Calculated properties

When elpasolite Rb2NaAlF6 (#225) is calculated with r2SCAN, the average electron effective mass is 0.49 m0.

When tetragonal MoAlSb (#107) is calculated with r2SCAN+SOC, the calculated energy band gap is 0.00 eV.

When tetragonal MgSn4SeTe4 (#107) is calculated with LDA, the formation energy per atom is -0.36 eV/atom.

We ran WC on tetragonal Mg2LaNbO6 (#87) and found that its average electron effective mass is 0.33 m0.

We ran HSE06 on Zn3AsCl2I (Pm) and found that its calculated smallest valence-to-conduction band gap at the same k-point is 2.262 eV.

We ran LDA on tetragonal ordered Zr0.5Ti0.5ZnCuIn (#115) and found that its atomic volume is 15.5 Å³/atom.

When cubic NiCuTe (#216) (15 GPa) is calculated with PBEsol+DMFT, the long-time d-shell moment in the paramagnet (maximum over sites) is 0.036 μB, the largest instantaneous d-electron local moment is 0.897 μB and the ratio of the quasiparticle effective mass to the band mass is 1.123.

When tetragonal GaB2N2P (#119) (under biaxial strain of -1.2% in the (001) plane) is calculated with LDA, the calculated energy band gap is 0.84 eV.

We ran EAM (force field) on hexagonal Ti4Al3 (#191) (remark: doubtful: it relaxed to a cell whose proportions differ from the given one's by over 8%) and found that its atomic volume is 17.5 Å³/atom.

When SrGaN (P4/nmm) is calculated with HSE06, the calculated energy band gap is 0.00 eV.

When YIn2S3 (P-3m1) (on the lattice of YSc2S3) is calculated with TM, the DOS near EF (about ±0.2 eV) is 0.512 states/eV per atom.

We ran GAM on Mg3HgS4 (P-43m) (remark: without LO-TO splitting) and found that its highest phonon wavenumber at q = 0 (without LO–TO splitting) is 315 cm-1.

When trigonal Sc3Sb2Te (#164) is calculated with PBEsol, the lowest zone-center optical phonon frequency (negative if imaginary) is 94.09 cm-1, the ρab (phonon-limited, 300 K) is 21.95 uOhm cm, the c-axis ρe-ph at 300 K is 25.45 uOhm cm, the λe-ph is 0.220 and the conduction-electron mean free path at 300 K is 9.861 nm.

We ran PBEsol+D3(BJ) on tetragonal ordered Rb0.5Na0.5HCl2 (#97) and found that its atomic volume is 21.1 Å³/atom.

When trigonal HfV2SiC4 (#156) is calculated with SevenNet-l3i5 (machine-learned potential) (remark: doubtful: it relaxed to a cell whose proportions differ from the given one's by over 8%), the GH is 43.82 GPa, the VRH-averaged elastic modulus E is 122.0 GPa, the stiffness matrix element C11 is 247.4 GPa, the stiffness matrix element C12 is 171.3 GPa, the stiffness matrix element C13 is 148.6 GPa and the stiffness matrix element C33 is 258.0 GPa.

We ran rVV10 on monoclinic ZrSe2Br2 (#12) and found that its lowest zone-center optical phonon frequency (negative if imaginary) is 50.34 cm-1.

We ran SevenNet-l3i5 (machine-learned potential) on tetragonal Nb2SiSb3 (#115) and found that its formation energy per atom is -0.30 eV/atom.

We ran HSE06 on ScZrNi2 (P4/mmm) and found that its calculated energy band gap is 0.00 eV.

When tetragonal Ti2NiPt (#99) is calculated with PBEsol, the bulk elastic modulus is 163 GPa.

When CsC2O2 (C2/m) (+1.2% uniaxial strain along [010]) is calculated with r2SCAN, the energy difference ΔE with respect to the unstrained lattice is 0.225 meV/atom and the uniaxial tensile stress (negative in compression) is 0.322 GPa.

We ran LDA on rhombohedral ordered Ba0.25Ca0.75Pb2 (#155) and found that its lowest zone-center optical phonon frequency (negative if imaginary) is -59.83 cm-1.

We ran MS-PBEl on Ti6Ga2P (P-62m) and found that its DOS near EF (about ±0.2 eV) is 0.764 states/eV per atom.

When Pd5Sn7 (I4mm) is calculated with PET-OMat-S (machine-learned potential) (remark: without LO-TO splitting), the highest phonon wavenumber at q = 0 (without LO–TO splitting) is 185 cm-1.

When monoclinic ordered In0.75Al0.25Sb0.5As0.5 (#5) is calculated with r2SCAN (remark: without LO-TO splitting), the highest phonon wavenumber at q = 0 (without LO–TO splitting) is 331 cm-1.

We ran r2SCAN on NaAcPb2Se3S (Immm) (remark: doubtful) and found that its average high-frequency dielectric constant is 10.25 and its mean long-wavelength refractive index is 3.201.

When A15 V3Au (#223) (constrained to the V3Ga lattice) is calculated with PBEsol, the DOS near EF (about ±0.2 eV) is 1.675 states/eV per atom and the highest spin magnetic moment among all atomic sites is 0.000 μB.

We ran PBEsol on rhombohedral KTlPb2Cl6 (#146) (under biaxial strain of +2% in the (10-10) plane) and found that its lowest zone-center optical phonon frequency (negative if imaginary) is 38.63 cm-1, its average high-frequency dielectric constant is 3.872 and its mean long-wavelength refractive index is 1.968.

When CoIr3Sb4Te4 (R3) (+1.2% biaxial strain in the (0001) plane) is calculated with PET-OMat-S (machine-learned potential) (remark: without LO-TO splitting), the highest phonon wavenumber at q = 0 (without LO–TO splitting) is 217 cm-1.

When WPtAg (P4/nmm) (+2.4% biaxial strain in the (001) plane) is calculated with PBEsol, the lowest zone-center optical phonon frequency (negative if imaginary) is 29.10 cm-1.

When tetragonal ordered Hg0.4Zn0.6S0.8Se0.2 (#119) is calculated with PBE0+SOC, the atomic volume is 22.6 Å³/atom.

We ran MACE-MPA-0 (machine-learned potential) on cubic PtCoZnGa (#216) (remark: not the ground state) and found that its GH is 32.68 GPa, its VRH-averaged elastic modulus E is 92.29 GPa, its stiffness matrix element C11 is 185.3 GPa, its stiffness matrix element C12 is 169.4 GPa, its stiffness matrix element C44 is 74.96 GPa and its polycrystalline Poisson's ratio ν (Hill average) is 0.412.

When monoclinic HfZr2N (#5) is calculated with HSE06, the DOS near EF (about ±0.4 eV) is 0.347 states/eV per atom and the ΔH_mix relative to Hf3N (P6322) and Zr3N (P6322) is -0.984 meV/atom.